GFN1-xTB (tight binding) predicts that Ge replacing Si (site 1 of 4) in TaSi4C5 (#156) (1 out of 16) (remark: doubtful: the average over energy may be far from the value at the Fermi level itself, and can even change the other way) has an electronic density of states near the Fermi level (within about 0.4 eV) of 0.208 states/eV per atom.

PBE gives Zr replacing Y in C15 YFe2 (#227) (1 out of 8) an electronic density of states near the Fermi level (within about 0.4 eV) of 0.927 states/eV per atom, a degree of spin polarisation around E_F of -21.06 %, a net magnetic moment of the simulation cell (spin only) of 25.5 Bohr magnetons and a highest spin magnetic moment among all atomic sites of 1.950 Bohr magnetons.

LDA predicts that a neutral Ti monovacancy (next to 6 N) in Ti3CN2 (#164) (calculated in a cell of 24 atoms) has an electronic density of states near the Fermi level (within about 0.4 eV) of 0.242 states/eV per atom.

PBEsol gives Pb substituting for Ti (6-fold site) in TiO (P-62m) (11.1% Pb) an electronic density of states near the Fermi level (within about 0.4 eV) of 0.252 states/eV per atom.

r²SCAN predicts that W3Mo2C2P3 (#156) has an electronic density of states near the Fermi level (within about 0.4 eV) of 0.360 states/eV per atom.

AM05 gives neutral Pt on the Te site in PtSeTe (#156) (calculated in a cell of 27 atoms) an electronic density of states near the Fermi level (within about 0.4 eV) of 0.334 states/eV per atom.

r²SCAN predicts that neutral C in an interstitial position in B2 MgTl (#221) (calculated in a cell of 32 atoms) has an electronic density of states near the Fermi level (within about 0.4 eV) of 0.362 states/eV per atom.

r2SCAN+rVV10 predicts that Mo3ReS6Se2 (#8) has an electronic density of states near the Fermi level (within about 0.4 eV) of 0.246 states/eV per atom.